Simulation summary

A15 Mo₃Sn / DFT (r2SCAN) / average DOS within approximately ±0.4 eV of the Fermi level: 0.550 states/eV per atom / polycrystalline shear modulus in the Voigt-Reuss-Hill approximation: 111.5 GPa / VRH Young's modulus: 288.0 GPa / second-order elastic constant C11: 421.6 GPa / second-order elastic constant C12: 135.2 GPa / second-order elastic constant C44: 94.22 GPa
V₂Pt₂S₆TeSe (Cm) / HSE06+D3(BJ) / average DOS within approximately ±0.4 eV of the Fermi level: 0.069 states/eV per atom / spin polarisation near the Fermi level: 33.90 % / largest on-site spin moment: 1.161 Bohr magnetons
HfZr₅Al₃N₃ (Cm), constrained to the HfZr₅Ga₃N₃ lattice / DFT (r2SCAN) / average DOS within approximately ±0.4 eV of the Fermi level: 0.363 states/eV per atom
Ni₂PbO₄ (Fd3̄m) / PBEsol+SOC / average DOS within approximately ±0.4 eV of the Fermi level: 0.537 states/eV per atom / largest on-site spin moment: 1.185 Bohr magnetons / maximum absolute local orbital moment: 0.106 Bohr magnetons
Rh₆As₃P (Fmm2) / DFT-PBEsol / average DOS within approximately ±0.4 eV of the Fermi level: 0.582 states/eV per atom / Γ-point frequency of the computational cell's topmost phonon branch: 431.4 1/cm
Co₄MnFe₃ (Im3̄m) / DFT (LDA) / average DOS within approximately ±0.4 eV of the Fermi level: 0.563 states/eV per atom / spin polarisation near the Fermi level: -33.03 % / largest on-site spin moment: 3.259 Bohr magnetons
Ca2Sn3Zn (P1) / SOGGA / average DOS within approximately ±0.4 eV of the Fermi level: 0.463 states/eV per atom
AlAu (P3̄m1), m/n superlattice, m = 2, n = 2 / SCAN+rVV10 / average DOS within approximately ±0.4 eV of the Fermi level: 0.329 states/eV per atom
Sc2Ge2Se7 (C2/m) / DFT-PBEsol / average DOS within approximately ±0.4 eV of the Fermi level: 0.234 states/eV per atom / polycrystalline shear modulus in the Voigt-Reuss-Hill approximation: 17.97 GPa / VRH Young's modulus: 47.16 GPa / ν (Hill average): 0.312 / longitudinal wave velocity of the polycrystalline aggregate: 3.819 km/s / S-wave velocity of the polycrystalline material: 1.997 km/s
La₄Pb₃GeO₄ (I4mm) / HSE12s+SOC (remark: doubtful) / average DOS within approximately ±0.4 eV of the Fermi level: 0.226 states/eV per atom
paramontroseite vanadium dioxide, biaxial ε∥ = +2.4%, (010) plane / DFT (r2SCAN) / average DOS within approximately ±0.4 eV of the Fermi level: 0.422 states/eV per atom / spin polarisation near the Fermi level: 99.96 % / largest on-site spin moment: 0.939 Bohr magnetons / energy difference ΔE with respect to the unstrained lattice: 7.008 meV atom⁻¹ / average in-plane normal stress (+ tensile, − compressive): 4.473 GPa
L12 TiIr₃ / AM05 / average DOS within approximately ±0.4 eV of the Fermi level: 0.731 states/eV per atom
SrAu₂Zn₂ (Fmmm) / DFT (r2SCAN) / average DOS within approximately ±0.4 eV of the Fermi level: 0.402 states/eV per atom
FeIr₃Al₂ (P3̄m1) / DFT-PBEsol / average DOS within approximately ±0.4 eV of the Fermi level: 0.676 states/eV per atom / spin polarisation near the Fermi level: -64.04 % / Γ-point frequency of the computational cell's topmost phonon branch: 397.0 1/cm / largest on-site spin moment: 3.101 Bohr magnetons
L10-ordered IrMn / r2SCAN+SOC / average DOS within approximately ±0.4 eV of the Fermi level: 1.071 states/eV per atom / largest on-site spin moment: 3.403 Bohr magnetons / maximum absolute local orbital moment: 0.093 Bohr magnetons
FeNi₃ (P4/mmm), constrained to the FePt₃ lattice / rVV10 / average DOS within approximately ±0.4 eV of the Fermi level: 1.817 states/eV per atom / spin polarisation near the Fermi level: -13.69 % / largest on-site spin moment: 3.293 Bohr magnetons [observed: unstrained FeNi3 (Cu3Au type (L1_2), Pm-3m): ordered moment = 2.97 μB (for Fe, 298 K, neutron diffraction and magnetization)]
Ca₅NbO₆ (C2/m), [100] axis strained uniaxially by +1.2% / optB86b-vdW / average DOS within approximately ±0.4 eV of the Fermi level: 0.485 states/eV per atom
TaTi₅C₆ (P3̄m1) / SCAN / average DOS within approximately ±0.4 eV of the Fermi level: 0.197 states/eV per atom
Ni₅Sn (Cmmm) / rev-vdW-DF2 / average DOS within approximately ±0.4 eV of the Fermi level: 1.449 states/eV per atom
Ru₄AlSn₃ (Im3̄m) / WC / average DOS within approximately ±0.4 eV of the Fermi level: 0.293 states/eV per atom
LuZrTi4Co6 (I4/mmm) / WC / average DOS within approximately ±0.4 eV of the Fermi level: 1.027 states/eV per atom / spin polarisation near the Fermi level: 3.33 % / largest on-site spin moment: 0.769 Bohr magnetons
WHfSe₃Te (P3m1), constrained to the WTiSe₃Te lattice / DFT (LDA) / average DOS within approximately ±0.4 eV of the Fermi level: 0.393 states/eV per atom
Hf₄CoZn (P4/mmm) / DFT (r2SCAN) / average DOS within approximately ±0.4 eV of the Fermi level: 0.688 states/eV per atom / Γ-point frequency of the computational cell's topmost phonon branch: 175.6 1/cm
TaNbPd₂ (P4/mmm) / DFT (r2SCAN) / average DOS within approximately ±0.4 eV of the Fermi level: 0.701 states/eV per atom / Γ-point frequency of the computational cell's topmost phonon branch: 229.2 1/cm / formation energy referenced to the P4/mmm phases of NbPd and TaPd: -2.642 meV atom⁻¹